Calculated properties

When an ordered monolayer of the carboxylic acid C12H24O3 (R-COOH → RCOO* + ½ H2, R = 11-hydroxyundecyl) on bare Mo(110) substrate (grafting density 4.09 molecules/nm², 2 per simulation cell) is calculated with rev-vdW-DF2 (remark: this kind of calculation missed its lab check; a carboxylate has bent over, and binds through its carbon too), the monolayer thickness (from the uncoated surface's top atom to the molecules', not counting H) is 12.3 Å.
We ran HSE06 ΔSCF on r2SCAN+rVV10 geometries on a Cl atom (bonded to Ti; Cl-Ti 2.25 Å) of intact adsorbed TiCl4 on amorphous Al₂O₃ surface with F at an areal density of 7.2 atoms/nm² (surface coverage 0.90 nm⁻²) (remark: its lab check passed, but had no case like this; one small patch, and a learned potential made the glass; the surface is metastable, as it has a lower form; partly dissociated, with a bond stretched by over 18%; a bond of the surface opens) and found that its core-level Cl 2p3/2 binding energy (from the vacuum level of the adsorbate-free surface, calibrated to one measured line) is 204.80 eV.
We ran RPBE ΔSCF on r2SCAN+rVV10 geometries on a C atom (in C4CoO4; bonded to O and Co; C-O 1.14 Å, C-Co 1.78 Å; one of 4 alike) of reacted Co2(CO)8 (split into 2 × C4CoO4 (on Co and Si)) on pristine CoSi₂(111) terminated by a complete Si–Co–Si triple layer (surface coverage 0.91 nm⁻²) (remark: not checked against measurements; other products may be lower) and found that its core-level C 1s binding-energy shift (relative to C bonded to O and 2 Co in gaseous Co2(CO)8, after adding the adsorbate-free surface's work function) is -1.56 eV.
When (2,4-dimethylpentadienyl)(ethylcyclopentadienyl)ruthenium adsorbed on a full inhibitor layer of butanal (bound by butanal → C4H7O* + ½ H2; 3.8 per nm²), less one molecule per cell, on clean ruthenium (0001) surface (slab cell with a surface area of 1.57 nm²) is calculated with optB88-vdW//r2SCAN+rVV10 (remark: not checked against measurements), the molecular adsorption energy (negative if bound) is -0.97 eV.
We ran ωB97M-V/SMD//B3LYP-D4 on the fourth transition state in the aqueous cleavage of the Si-N bond of Si(NH2)3-NH2 (a cluster model of silicon nitride) by HF with H3O⁺ (3 further explicit waters, etchant at 1 mol/L, its parts already together, associative path; at this point: Si-F forms) and found that its Si-N Wiberg bond order (bond to the leaving group) is 0.82, its intrinsic atomic orbital charge on the central Si is 1.76 e, its intrinsic atomic orbital charge on the leaving N is -1.06 e and its Si-F Wiberg bond order (forming bond) is 0.14.
When the dissociation of gaseous CH₃I⁺ into CH₂I and H⁺ is calculated with ωB97M-V//ωB97X-D3(BJ) (remark: not checked against measurements), the dissociation energy at 0 K is 8.44 eV.
We ran r²SCAN on an O atom (neighbours In at 2.09 Å (which has 4 O), In at 2.31 Å (4 O), In at 2.31 Å (6 O), In at 2.43 Å (6 O); 2.53 Å from the defect) at an O vacancy holding one H (charge +1; as H on metal; the missing O was bonded to 2 In and 2 Zn; nearest metals Zn at 1.9 Å, In at 2.0 Å, In at 2.2 Å, Zn at 2.4 Å and Zn at 3.0 Å) in amorphous InGaZnO_x (In/Ga/Zn molar ratio 5/1/6) (remark: not checked against measurements; a learned potential made the glass; without the cell's charged background, about 0.2 eV higher per unit of positive charge; with the core hole its sign may differ) and found that its initial-state O 1s binding-energy shift (relative to its element's mean in the defect-free film) is 0.43 eV and its initial-state O 1s binding-energy shift (relative to the same atom without the defect) is 0.66 eV.
When a C atom (in C14H17Ru; bonded to 3 H and C) of the adsorbed product of the step Ru(EtCp)2 → C14H17Ru* + H* (Ru(EtCp)2 dissociates at a C-H bond of an ethyl's CH3) on adsorbate-free Ir(111) (surface coverage 0.98 nm⁻²) is calculated with r2SCAN ΔSCF on r2SCAN+rVV10 geometries (remark: its lab check passed, but had no case like this; the product may have lower forms), the core-level C 1s binding energy (from the Fermi level, calibrated to one measured line) is 284.49 eV.
We ran r2SCAN+rVV10 on tetragonal (P42/nmc) Hf0.5Zr0.5O2 with Gd on 6.25% of the cation sites, Ce on 3.12% of the cation sites and compensating vacancies on 1.56% of the O sites (stress-free, one quasi-random Zr15Hf14Gd2CeO63 cell) and found that its effective coordination number of Gd is 7.8, its mean bond length of Gd is 2.347 Å, its effective coordination number of Hf is 6.4, its mean bond length of Hf is 2.128 Å, its effective coordination number of Zr is 6.9 and its mean bond length of Zr is 2.162 Å.
When N on Si's site in diamond cubic Si (Fd-3m) (net spin 0 μB at charge +1 and 1 μB at charge 0) is calculated with r²SCAN (remark: such values missed their lab check), the effective phonon energy (charge +1, along the +1/0 configuration coordinate) is 34 meV, the relaxation energy (charge 0, from the geometry of charge +1) is 0.26 eV, the Huang Rhys factor (charge 0, from the geometry of charge +1) is 13 and the effective phonon energy (charge 0, along the +1/0 configuration coordinate) is 21 meV.
When the reaction OH(surface) + 1/2 F2(g) → F(surface) + 1/2 O2(g) + 1/2 H2(g) on amorphous HfO2 with 6.7 OH per nm², after replacing 6.7 OH per nm² by F (1.20 nm² cell) is calculated with HSE06//r2SCAN+rVV10 (remark: not checked against measurements; a rebuilt layer, which a real surface needn't reach; one patch of a glass that a learned potential made), the mean reaction energy (from zero up to this coverage) is -0.70 eV.
We ran r²SCAN on an O atom (bonded to 4 In; 3.42 Å from the defect) at interstitial H (charge +1; as a hydroxyl; nearest metals In at 2.6 Å, In at 2.6 Å, In at 2.8 Å, In at 2.8 Å and In at 3.5 Å) in amorphous In₂O₃ (a-In₂O₃) (remark: not checked against measurements; a learned potential made the glass; without the cell's charged background, about 0.2 eV higher per unit of positive charge; with the core hole its sign may differ) and found that its initial-state O 1s binding-energy shift (relative to its element's mean in the defect-free film) is 0.28 eV and its initial-state O 1s binding-energy shift (relative to the same atom without the defect) is 0.26 eV.
We ran LC-ωPBE-D3(BJ)/SMD//B3LYP-D4 on the reaction in water of the NH₂O⁻ anion with the silicon nitride model compound Si(NHSiH₃)₂(OH)-NHSiH₃ to break the Si–N bond (plus 3 explicit H2O, etchant conc. 1 M, proceeding associatively) (remark: this method missed its lab check; ωB97M-V's Si-N barriers are far below those from measured etch rates) and found that its Gibbs energy barrier at 25 °C (largest rise from the reactants or any minimum reached first) is 56.9 kJ/mol and its log10 of the Eyring rate per bond in s⁻¹ (25 °C, 1 mol/L of etchant) is 2.8.
When germanium replacing nitrogen in wurtzite aluminum nitride (energetically preferred configuration in each charge state) is calculated with r²SCAN (remark: not checked against measurements), the transition level above valence band (0/-1) is 2.43 eV, the pressure coefficient of the transition level's height above the valence band (0/-1) is 9 meV/GPa and the pressure coefficient of the transition level's depth below the conduction band (0/-1) is 33 meV/GPa.
We ran PBE0-D3(BJ) on the gas-phase reaction Al(Me-amd)I2 → Al(CH3)I2 + CH3NCNCH3 (Me-amd: N,N'-dimethylacetamidinate) (remark: not checked against measurements) and found that its reaction enthalpy at 298 K is 285.2 kJ/mol and its reaction entropy at 298 K and 1 bar is 203 J/(mol K).
We ran r2SCAN+rVV10 on the reaction AlI* + 2 F* → Al vacancy + AlF2I(g) at a top Al atom (originally bonded to 5 F) on five-coordinate site of α-AlF₃(011̄2) (A = 1.92 nm² per surface cell) (remark: not checked against measurements; a state may be metastable) and found that its desorption energy of the etch product is 4.96 eV.